* ordered Au2In0.5Ga0.5Bi (P2/m, No. 10): r2SCAN formation energy -0.06 eV/atom
* hexagonal praseodymium(III) oxide: r2SCAN nearest neighbours (Pr–O) 2.34 Å
* YGd5N6 (C2/m, No. 12): r2SCAN nearest neighbours (Y–N) 2.47 Å, nearest neighbours (Gd–N) 2.48 Å
* SnGaIn4 (P4/mmm, No. 123): r2SCAN (remark: elastically unstable) elastic constant (C11) 37.0 GPa, elastic constant (C12) 50.3 GPa, elastic constant (C13) 42.6 GPa, elastic constant (C33) 59.3 GPa, elastic constant (C44) -5.2 GPa, elastic constant (C66) 19.9 GPa
* Mo2Fe2MgO8Cl2 (C2/m, No. 12): r2SCAN+U hole mass (along a) 4.0 m_e, hole mass (along b) 5.6 m_e, hole mass (along c) 50 m_e
* Ir4BiS8 (C2/m, No. 12): r2SCAN states at Fermi level with spin-orbit coupling 0.05 per eV per atom
* CuZr (Pnma, No. 62): r2SCAN quadrupole coupling size (Cu) 20.0 MHz, highest NQR line (Cu) 10.1 MHz
* TbTl3As2O6 (P-3m1, No. 164): r2SCAN electron effective mass 2.60 m_e
* RhZr (Pm-3m, No. 221): r2SCAN (remark: metallic, and in good metals electrons carry most of the heat) bulk over shear modulus 8.00, longitudinal sound speed 4.73 km/s, transverse sound speed 1.55 km/s, mean sound speed 1.76 km/s, Debye temperature 202 K, minimum lattice thermal conductivity 0.64 W/(m K) [experimental value: RhZr (phase not stated): Debye temperature = 300 K (calorimetric)]
* Y3BC3 (P4/mmm, No. 123): r2SCAN unscreened plasma energy of free electrons 2.02 eV, least unscreened plasma energy over polarisations 1.93 eV, lowest plasmon 13.64 eV, interband onset 0.64 eV, sunlight absorbed by an opaque piece 67 %, daylight through a 10 nm film 49 %
* TaMo6 (R-3): r2SCAN formation energy -0.06 eV/atom
* GeVB2O6 (R-3, No. 148): r2SCAN+U mean Bader charge (Ge) 2.61 e, mean Bader charge (V) 1.59 e, mean Bader charge (B) 2.43 e, mean Bader charge (O) -1.51 e
* AgNi2Sc (P4/mmm, No. 123): r2SCAN mean Bader basin volume (Sc) 9.9 Å³, mean Bader basin volume (Ni) 14.5 Å³, mean Bader basin volume (Ag) 17.5 Å³
* EuRb2Cl4 (I4/mmm, No. 139): r2SCAN+rVV10 magnetic moment 1.00 μB/atom
* ZrHf2Ca3N6 (C2/m, No. 12): r2SCAN + SOC valence spin splitting 0.00 meV, valence spin splitting coefficient α 0.00 eV Å, conduction spin splitting 0.00 meV, conduction spin splitting coefficient α 0.00 eV Å
* Al3AgCa4 (Pmm2, No. 25): r2SCAN width of hyperbolic range 0.00 eV, mean interband ε2 from 800 to 2500 nm 30